First-principles data

When gaseous CF⁻ (triplet, anion of: carbon monofluoride) is calculated with ωB97M-V//ωB97X-D3(BJ) (remark: the singlet is spin-contaminated, so the true gap is probably about twice this), the electronic energy of the singlet relative to the triplet is 0.45 eV.
When gaseous WClBr3 (name: tribromochlorotungsten) is calculated with r²SCAN-D4//ωB97X-D3(BJ) (remark: the singlet is spin-contaminated, so the true gap is probably about twice this), the electronic energy of the singlet relative to the triplet is 0.37 eV.
When gaseous GeMe⁻ (triplet, anion of: methylgermanium) is calculated with B2GP-PLYP-D3(BJ)//ωB97X-D3(BJ) (remark: the singlet is spin-contaminated, so the true gap is probably about twice this), the electronic energy of the singlet relative to the triplet is 0.23 eV.
When gaseous Ru(O)H⁻ (triplet, anion of: hydridooxoruthenium) is calculated with PBE0-D3(BJ)//ωB97X-D3(BJ) (remark: the singlet is spin-contaminated, so the true gap is probably about twice this; a ground state's spin is unsure), the electronic energy of the singlet relative to the triplet is 0.25 eV.
When gaseous MoO(OH)⁺ (triplet, cation of: hydroxooxomolybdenum) is calculated with B2GP-PLYP-D3(BJ)//ωB97X-D3(BJ) (remark: the singlet is spin-contaminated, so the true gap is probably about twice this), the electronic energy of the singlet relative to the triplet is 0.27 eV.
When gaseous Ir(OH)2⁻ (triplet, anion of: dihydroxoiridium) is calculated with PBE0-D3(BJ)//ωB97X-D3(BJ) (remark: the singlet is spin-contaminated, so the true gap is probably about twice this), the electronic energy of the singlet relative to the triplet is 0.24 eV.
When gaseous NiHBr (name: bromohydridonickel) is calculated with B2GP-PLYP-D3(BJ)//ωB97X-D3(BJ) (remark: the singlet is spin-contaminated, so the true gap may differ much), the electronic energy of the singlet relative to the triplet is 0.69 eV.
We ran r²SCAN-D4//ωB97X-D3(BJ) on gaseous CuI2⁺ (triplet, cation of: copper diiodide) (remark: the singlet is spin-contaminated, so the true gap is probably about twice this; a ground state's spin is unsure) and found that its electronic energy of the singlet relative to the triplet is 0.14 eV.
We ran ωB97M-V//ωB97X-D3(BJ) on gaseous MoCp(NH2)2⁻ (triplet, anion of: diamido(cyclopentadienyl)molybdenum) (remark: the singlet is spin-contaminated, so the true gap may differ much; a ground state's spin is unsure) and found that its electronic energy of the singlet relative to the triplet is 0.03 eV.